DFT results

compound	system	method	remark	result
nitrogen dangling bond with three Ga neighbours plus an added F atom, near the interface of SiO<sub>2</sub> grown on the polar faces of GaN	1.1 Å into the GaN from interface 2, the N face, (000-1), of GaN against SiO2	DFT (r2SCAN)	one site in one model; a metastable level in HSE06; a lower structure may be missing; the passivant doesn't stay bonded at the defect; the defect moves or rebonds away from this site; the same calculation in HSE06 missed its lab check	transition level above valence band of GaN (0/-1) 1.56 eV; transition level above valence band of GaN (-1/-2) 1.81 eV
N vacancy with added F near the Al<sub>2</sub>O<sub>3</sub>/GaN(0001) interface	6.2 Å into the GaN from interface 2, the N face, (000-1), of GaN against Al2O3	HISS	one site in one model; a metastable level in HSE06; the same calculation in HSE06 missed its lab check	transition level above valence band of GaN (+2/+1) 3.32 eV; transition level above valence band of GaN (+1/0) 2.84 eV
a Si dangling bond (backed by three N) with P in place of the Si near the interface of Si3N4 on the polar faces of GaN	5.1 Å into the amorphous Si3N4 from interface 2, the N face, (000-1), of GaN against Si3N4	TASK	one site in one model; one charge is only metastable; the same calculation in HSE06 missed its lab check	transition level above valence band of GaN (-1/-2) 3.23 eV
an O vacancy near the interface of Al2SiO5 on GaN(0001)	1.1 Å into the amorphous Al2SiO5 from interface 2, the N face, (000-1), of GaN against Al2SiO5	hybrid DFT (HSE06)	one site in one model; a lower structure may be missing; this method missed its lab check	transition level above valence band of GaN (+2/0) 2.45 eV
N vacancy with added F near the HfO<sub>2</sub>/GaN(0001) interface	1.5 Å into the GaN from interface 1, the Ga face, (0001), of GaN against HfO2	TASK	one site in one model; a metastable level in HSE06; includes a wider rearrangement of the stack; its depth differs with its charge; the same calculation in HSE06 missed its lab check	transition level above valence band of GaN (+1/0) 1.84 eV
V_Al near the interface of coherently strained Al<sub>0.5</sub>Ga<sub>0.5</sub>N on GaN(0001)	6.0 Å into the Al0.5Ga0.5N from interface 2, the N face, (000-1), of GaN against Al0.5Ga0.5N, at a site bonded to 4 N	TASK	one site in one model; one charge is only metastable; a broken-symmetry spin state; the same calculation in HSE06 missed its lab check	transition level above valence band of GaN (+1/0) -0.18 eV